Q: What does r²SCAN give for a V_Zn× center in SrZnBiSb (C2/m, no. 12) (32 atoms/cell)?
A: The average outward movement of the atoms coordinating the defect site is 0.016 Å and the maximum atomic displacement in the host lattice is 0.174 Å.

Q: What does r²SCAN give for a neutral Pt vacancy in BaPtZn (P63/mmc) (24-atom cell)?
A: The average outward movement of the atoms coordinating the defect site is 0.155 Å and the maximum atomic displacement in the host lattice is 0.155 Å.

Task: estimate the PBEsol result for a v_V× center in AgVF₆ (C2/m, no. 12) (32 atoms/cell).
Answer: average outward movement of the atoms coordinating the defect site 0.543 Å and maximum atomic displacement in the host lattice 0.637 Å

Q: What does r²SCAN give for a neutral Cu-on-Ge antisite (site 2 of 3) in Ca2Cu3ZnGe4 (P-4m2) (30-atom cell)?
A: The average outward movement of the atoms coordinating the defect site is 0.019 Å and the maximum atomic displacement in the host lattice is 0.105 Å.

Q: What does r²SCAN give for a V_Ti× center (next to 8 Ni and 6 Ti) in Ti₃MoNi₂ (P4/mmm, no. 123) (24 atoms/cell)?
A: The average outward movement of the atoms coordinating the defect site is 0.039 Å and the maximum atomic displacement in the host lattice is 0.244 Å.

Task: estimate the r²SCAN result for a v_V× center in vanadium trifluoride (Pm-3m, no. 221) (32 atoms/cell).
Answer: average outward movement of the atoms coordinating the defect site 0.192 Å and maximum atomic displacement in the host lattice 0.192 Å

Q: What does r²SCAN give for a Ni_Fe× center (site 2 of 2) in FePtNi₂ (I4/mmm, no. 139) (48 atoms/cell)?
A: The average outward movement of the atoms coordinating the defect site is 0.002 Å and the maximum atomic displacement in the host lattice is 0.016 Å.

Q: What does r²SCAN give for a neutral Ta vacancy (next to 6 P) in TaNb2AsP2 (Imm2) (48-atom cell)?
A: The average outward movement of the atoms coordinating the defect site is -0.013 Å and the maximum atomic displacement in the host lattice is 0.071 Å.

Q: What does r²SCAN+rVV10 give for a neutral Se vacancy (site 1 of 4) in Ta2MoSe4Te2 (P3m1) (36-atom cell)?
A: The average outward movement of the atoms coordinating the defect site is 0.240 Å and the maximum atomic displacement in the host lattice is 0.572 Å.

Task: estimate the r²SCAN result for a V_Zr× center in Zr₂AlN (R-3m, no. 166) (52 atoms/cell).
Answer: average outward movement of the atoms coordinating the defect site 0.110 Å and maximum atomic displacement in the host lattice 0.134 Å

Q: What does r²SCAN give for a V_Zr× center in ZrCoPt₂ (I4/mmm, no. 139) (36 atoms/cell)?
A: The average outward movement of the atoms coordinating the defect site is -0.062 Å and the maximum atomic displacement in the host lattice is 0.068 Å.

Q: What does r²SCAN give for a V_Mo× center in MoRh₂Al (P4/mmm, no. 123) (32 atoms/cell)?
A: The average outward movement of the atoms coordinating the defect site is -0.011 Å and the maximum atomic displacement in the host lattice is 0.033 Å.

Task: estimate the r²SCAN result for a Pd_Sc× center in ScPtPd₂ (P4/mmm, no. 123) (32 atoms/cell).
Answer: average outward movement of the atoms coordinating the defect site -0.015 Å and maximum atomic displacement in the host lattice 0.015 Å

Q: What does r²SCAN give for a Cd_Pb× center (site 3 of 4) in Pb₄Cd₃S₇ (Cm, no. 8) (42 atoms/cell)?
A: The average outward movement of the atoms coordinating the defect site is -0.166 Å and the maximum atomic displacement in the host lattice is 0.172 Å.

Q: What does r²SCAN give for a neutral Ge vacancy (site 2 of 2) in Y2Ge (P31m) (27-atom cell)?
A: The average outward movement of the atoms coordinating the defect site is 0.074 Å and the maximum atomic displacement in the host lattice is 0.250 Å.

Q: What does r²SCAN give for an Al_Ru× center in Hf₂RuAl₃ (R-3m, no. 166) (24 atoms/cell)?
A: The average outward movement of the atoms coordinating the defect site is 0.068 Å and the maximum atomic displacement in the host lattice is 0.072 Å.

Q: What does HSE06 give for a V_Hg× center (next to 2 S and 2 Te) in MgHg₂STe₂ (Cm, no. 8) (36 atoms/cell)?
A: The average outward movement of the atoms coordinating the defect site is -0.335 Å and the maximum atomic displacement in the host lattice is 1.017 Å.

Q: What does PBEsol give for a V_S× center (site 3 of 3) in Pb₇S₅Se₂ (I4/mmm, no. 139) (28 atoms/cell)?
A: The average outward movement of the atoms coordinating the defect site is -0.048 Å and the maximum atomic displacement in the host lattice is 0.151 Å.

Q: What does r²SCAN give for a neutral Sn vacancy (site 1 of 2) in Sn2Si6C7Ge (R3m) (48-atom cell)?
A: The average outward movement of the atoms coordinating the defect site is -0.065 Å and the maximum atomic displacement in the host lattice is 0.140 Å.

Task: estimate the r²SCAN result for a neutral Cr vacancy (site 1 of 3) in Cr3HfTi2N6 (P3m1) (48-atom cell).
Answer: average outward movement of the atoms coordinating the defect site 0.103 Å and maximum atomic displacement in the host lattice 0.124 Å

Task: estimate the r²SCAN result for a V_Au× center in Pd₇Au₂ (P-31m, no. 162) (27 atoms/cell).
Answer: average outward movement of the atoms coordinating the defect site -0.049 Å and maximum atomic displacement in the host lattice 0.103 Å

Q: What does PBEsol give for a Ga_Sn× center in Ti₆GaSn₂ (P31m, no. 157) (27 atoms/cell)?
A: The average outward movement of the atoms coordinating the defect site is -0.072 Å and the maximum atomic displacement in the host lattice is 0.094 Å.

Q: What does r²SCAN give for a neutral Ga vacancy in NbV2Ga2 (C2/m) (30-atom cell)?
A: The average outward movement of the atoms coordinating the defect site is -0.016 Å and the maximum atomic displacement in the host lattice is 0.145 Å.

Q: What does r²SCAN give for an Y_La× center (site 1 of 3) in La₅Y₃S₈ (R-3m, no. 166) (32 atoms/cell)?
A: The average outward movement of the atoms coordinating the defect site is -0.097 Å and the maximum atomic displacement in the host lattice is 0.097 Å.